Computed values

single Ge vacancy in the near-interface region of GeO$_2$ on (001)-oriented Ge, distance to interface 2 = 0.1 Å, in a-GeO$_2$, nearest neighbors 1 × Ge, 3 × O by HISS (remark: one site in one model; one charge is only metastable; includes a wider rearrangement of the stack; the carrier is trapped on other atoms nearby; not converged with the cell's size; the same calculation in HSE06 missed its lab check) -> transition level above valence band of Ge (+2/+1) -0.26 eV, transition level above valence band of Ge (+1/0) -0.76 eV
single Ge vacancy in the near-interface region of HfO$_2$ on (001)-oriented Ge, 0.5 Å into the Ge from interface 1, the upper (001) face of Ge against HfO2, at a site bonded to 2 Ge + 2 O by HSE06 hybrid DFT (remark: one site in one model; one charge is only metastable; includes a wider rearrangement of the stack; not converged with the cell's size; this method missed its lab check) -> transition level above valence band of Ge (-1/-2) 1.45 eV, transition level below conduction band of Ge (-1/-2) -0.78 eV, transition level above valence band of amorphous HfO2 (-1/-2) 3.33 eV, transition level below conduction band of amorphous HfO2 (-1/-2) 2.22 eV, transition level above valence band of Ge (-1/-4) 1.11 eV, transition level below conduction band of Ge (-1/-4) -0.44 eV
a Ge dangling bond (backed by three Ge) with N in place of the Ge near the interface of SiO2 on Ge(001), 1.0 Å into the Ge from interface 2 by HSE06 hybrid DFT (remark: one site in one model; one charge is only metastable; this method missed its lab check) -> transition level above valence band of Ge (0/-1) 0.70 eV, transition level above valence band of Ge (-1/-2) 0.85 eV
Si vacancy near the interface of pseudomorphic Ge on Si(001), 7.5 Å into the Si from interface 1, Si coordination 4 by TASK (remark: one site in one model; one charge is only metastable; the same calculation in HSE06 missed its lab check) -> transition level above valence band of Ge (0/-1) -0.30 eV, transition level above valence band of Ge (-1/-2) -0.27 eV